formula	symmetry	case	theory	result
holmium hexaboride	Pm-3m	element: Ho	a learned potential, harmonic, on a structure that the potential relaxed and DFT didn't	wavenumber of the lowest-lying q = 0 optical phonon computed with an ML potential (negative for an unstable mode) 120 cm-1; ML-potential frequency of the top Gamma-point phonon excluding the LO shift 1370 cm-1; lowest phonon frequency at cell-doubling wavevectors from a machine-learning potential (negative if imaginary) 53 cm-1; wavenumber of the largest imaginary mode from a machine-learned force field (written as negative, 0 if absent) 0 cm-1; highest phonon frequency from a machine-learned interatomic potential 1370 cm-1; ⟨ω_ph⟩ (ML potential) 609 cm-1
Er3Fe4Ge4	Immm	-	a learned potential, harmonic, on a structure that the potential relaxed and DFT didn't	wavenumber of the lowest-lying q = 0 optical phonon computed with an ML potential (negative for an unstable mode) -34 cm-1; ML-potential frequency of the top Gamma-point phonon excluding the LO shift 274 cm-1; lowest phonon frequency at cell-doubling wavevectors from a machine-learning potential (negative if imaginary) -54 cm-1; wavenumber of the largest imaginary mode from a machine-learned force field (written as negative, 0 if absent) -54 cm-1; highest phonon frequency from a machine-learned interatomic potential 290 cm-1
Sb2Sc3Se	Immm	-	a learned potential, harmonic, on a structure that the potential relaxed and DFT didn't	wavenumber of the lowest-lying q = 0 optical phonon computed with an ML potential (negative for an unstable mode) 60 cm-1; ML-potential frequency of the top Gamma-point phonon excluding the LO shift 253 cm-1; lowest phonon frequency at cell-doubling wavevectors from a machine-learning potential (negative if imaginary) 47 cm-1; wavenumber of the largest imaginary mode from a machine-learned force field (written as negative, 0 if absent) 0 cm-1; highest phonon frequency from a machine-learned interatomic potential 253 cm-1; ⟨ω_ph⟩ (ML potential) 157 cm-1
F4SnZn	Cmc2_1	-	a learned potential, harmonic, on a structure that the potential relaxed and DFT didn't	wavenumber of the lowest-lying q = 0 optical phonon computed with an ML potential (negative for an unstable mode) 50 cm-1; ML-potential frequency of the top Gamma-point phonon excluding the LO shift 559 cm-1; lowest phonon frequency at cell-doubling wavevectors from a machine-learning potential (negative if imaginary) 39 cm-1; wavenumber of the largest imaginary mode from a machine-learned force field (written as negative, 0 if absent) 0 cm-1; highest phonon frequency from a machine-learned interatomic potential 572 cm-1; ⟨ω_ph⟩ (ML potential) 226 cm-1